Computed values

When the Ge(Ga) defect (site 4 of 7) in ordered Ga0.875Al0.125Se0.625S0.375 in P3m1, No. 156 (1 in 21) is calculated with rVV10 (remark: doubtful), the net magnetic moment of the simulation cell (spin only) is 0.250 μ_B and the largest atomic spin magnetic moment is 0.041 μ_B.
When the (10-10) Zr3RhPd2Al3 surface in P-62m, No. 189 (6.2 Å film) is calculated with PET-MAD-S 1.6 (machine-learned potential), the surface energy σ is 2.1 J m⁻².
When Li2CaThTe4 in P2/m, No. 10 is calculated with hybrid DFT (HSE06), the calculated largest spacing between adjacent energy levels near the Fermi level is 1.588 eV and the calculated E_LUMO − E_HOMO is 1.588 eV.
When Nb5Cr4Fe in P4/mmm, No. 123 is calculated with r2SCAN+rVV10, the atomic volume is 15 Å3/atom.
When the (010) ordered Cd0.75Hg0.25O surface in Pmn21, No. 31 (12.7 Å film) is calculated with hybrid DFT (HSE06), the calculated direct band gap is 1.038 eV.
We ran hybrid DFT (HSE06) on the (11-20) LiBaBi surface in P63/mmc, No. 194 (7.5 Å film) and found that its E_vac − E_CBM is 3.1 eV.
When Na2Cu3Ge4O12 in P-1 is calculated with DFT (PBEsol) (remark: not the ground state; doubtful: this method may have relaxed the cell to another structure than the given one), the calculated largest spacing between adjacent energy levels near the Fermi level is 0.360 eV and the calculated E_LUMO − E_HOMO is 0.334 eV.
When the (11-20) Ba4PdCuZn2 surface in P-6m2, No. 187 (8.9 Å film) is calculated with hybrid DFT (HSE06) (remark: doubtful: it includes the strain energy of another functional's geometry), the surface energy σ is 0.4 J m⁻².
When the As(Sn) defect in TiCoCuSn in F-43m, No. 216 (1 in 8) is calculated with DFT (r2SCAN), the unit cell dimension a is 6.080 angstrom, the average nearest-neighbor distance at the 8-coordinate dopant site is 2.548 angstrom and the ΔV/V (per-atom volumes) is -0.790 %.
We ran DFT (r2SCAN) on Au3Ag2In in P2/m and found that its shortest interatomic distance d_min is 2.853 angstrom.
We ran DFT (PBEsol) on Ir8Cu in I4/mmm, No. 139 and found that its average DOS within approximately ±0.2 eV of the Fermi level is 1.108 states/eV per atom.
We ran vdW-DF-cx on the Sn(Se)[0] defect in ordered SnSe0.25Te0.75 in P2/c, No. 13 (32-atom cell) (remark: doubtful: the cells may differ in a second way, such as a distortion that only some of them made, so their differences needn't come from the stated change) and found that its calculated E_LUMO − E_HOMO is 0.000 eV.
We ran HISS on Ir2Rh in P-3m1 and found that its average DOS within approximately ±0.2 eV of the Fermi level is 0.670 states/eV per atom and its ⟨v_F⟩ is 8.322 10⁵ m/s.
When manganese(II) hexafluorotitanate (MnTiF6) in R-3, No. 148 is calculated with DFT (PBEsol), the largest atomic spin magnetic moment is 4.288 μ_B.
We ran DFT (r2SCAN) on a neutral Cu-on-Y antisite in Y3NiCu2Al3 in P31m (27-atom cell) and found that its average DOS within approximately ±0.4 eV of the Fermi level is 0.648 states/eV per atom.
When the S(P) defect in SrYPt2P2 in P-3m1, No. 164 (1 in 8) is calculated with DFT (r2SCAN), the unit cell dimension a is 4.134 angstrom, the unit cell dimension c is 8.286 angstrom, the average nearest-neighbor distance at the 3-coordinate dopant site is 2.465 angstrom and the ΔV/V (per-atom volumes) is -0.262 %.
When the (100) Cs2SnCl2I2 surface in I4/mmm, No. 139 (13.8 Å film) is calculated with PBEsol+D3, the calculated VBM–CBM gap is 1.8 eV. Measurements on bulk Cs2SnCl2I2 (I4/mmm) find a band gap of 2.62 eV.
When the (100) LaRhNiGa2 surface in P4/nmm, No. 129 (4.3 Å film) is calculated with HISS, the calculated VBM–CBM gap is 0.0 eV.
We ran DFT (r2SCAN) on TiGa6AlAs8 in P1, No. 1 (close pair) and found that its net magnetic moment of the simulation cell (spin only) is 2 μ_B and its largest atomic spin magnetic moment is 0.867 μ_B.
When ordered In0.75Ga0.25Se0.75S0.25 in Pm, No. 6 is calculated with HSE06+D3(BJ) (remark: doubtful: it includes the strain energy of another functional's geometry), the heat of formation is -0.6 eV atom⁻¹.
We ran LAK on the Cu(Cr) defect in C15 NbCr2 (1 in 16) (remark: doubtful: it includes the strain energy of another functional's geometry) and found that its substitution energy E_sub is 0.2 eV.
When the Hf(Sc) defect in Rb2YScSe4 in P2/m, No. 10 (1 in 4) is calculated with AK13, the calculated largest spacing between adjacent energy levels near the Fermi level is 2.032 eV and the calculated E_LUMO − E_HOMO is 0.281 eV.
We ran PET-OMat-S (machine-learned potential) on a neutral Ga-on-Pt antisite in PtNi2Ga in I-4m2 (32-atom cell, from the pure elements) and found that its defect formation enthalpy ΔH_f is 0.2 eV.
When the In(Ge) defect in L12 Ni3Ge in Pm-3m, No. 221 (1 in 8) is calculated with DFT (PBEsol), the average DOS within approximately ±0.4 eV of the Fermi level is 0.782 states/eV per atom.